r2SCAN with spin–orbit coupling gives V3O8H in No. 11 a valence spin splitting of 0.00 meV, a valence spin splitting coefficient α of 0.00 eV Å, a conduction spin splitting of 0.00 meV and a conduction spin splitting coefficient α of 0.00 eV Å.
r2SCAN with spin–orbit coupling predicts that RbInSnCl6 in P312 has a valence spin splitting of 11 meV and a conduction spin splitting of 0.00 meV.
r2SCAN with spin–orbit coupling predicts that Ca5Sb4 in No. 64 has a valence spin splitting of 0.00 meV, a valence spin splitting coefficient α of 0.00 eV Å, a conduction spin splitting of 0.00 meV and a conduction spin splitting coefficient α of 0.00 eV Å.
r2SCAN with spin–orbit coupling gives C10H7NO2 in No. 2 a valence spin splitting of 0.00 meV, a valence spin splitting coefficient α of 0.00 eV Å, a conduction spin splitting of 0.00 meV and a conduction spin splitting coefficient α of 0.00 eV Å.
r2SCAN with spin–orbit coupling predicts that BiTlF6 in No. 163 has a valence spin splitting of 0.00 meV, a valence spin splitting coefficient α of 0.00 eV Å, a conduction spin splitting of 0.00 meV and a conduction spin splitting coefficient α of 0.00 eV Å.
r2SCAN with spin–orbit coupling predicts that RhAgSrF6 in No. 149 has a valence spin splitting of 45 meV and a conduction spin splitting of 18 meV.
r2SCAN with spin–orbit coupling predicts that Nb4OTe9I4 in C2/c has a valence spin splitting of 0.00 meV, a valence spin splitting coefficient α of 0.00 eV Å, a conduction spin splitting of 0.00 meV and a conduction spin splitting coefficient α of 0.00 eV Å.
r2SCAN with spin–orbit coupling predicts that BiCaSrSbO6 in No. 16 has a valence spin splitting of 0.00 meV, a conduction spin splitting of 0.00 meV and a conduction spin splitting coefficient α of 0.15 eV Å.
r2SCAN with spin–orbit coupling gives SnSc2K2O6 in No. 12 a valence spin splitting of 0.00 meV, a valence spin splitting coefficient α of 0.00 eV Å, a conduction spin splitting of 0.00 meV and a conduction spin splitting coefficient α of 0.00 eV Å.
r2SCAN with spin–orbit coupling gives C16H12BrN3S in No. 2 a valence spin splitting of 0.00 meV, a valence spin splitting coefficient α of 0.00 eV Å, a conduction spin splitting of 0.00 meV and a conduction spin splitting coefficient α of 0.00 eV Å.
r2SCAN with spin–orbit coupling gives C18H11F in No. 4 a valence spin splitting of 0.00 meV and a conduction spin splitting of 0.00 meV.
r2SCAN with spin–orbit coupling gives TiSe2O5 in No. 15 a valence spin splitting of 0.00 meV, a valence spin splitting coefficient α of 0.00 eV Å, a conduction spin splitting of 0.00 meV and a conduction spin splitting coefficient α of 0.00 eV Å.